Computed values

orthorhombic ScPt in Cmcm
functional: DFT (r2SCAN)
reflectance (450 nm): 52 %
reflectance (550 nm): 50 %
reflectance (633 nm): 53 %
reflectance (650 nm): 53 %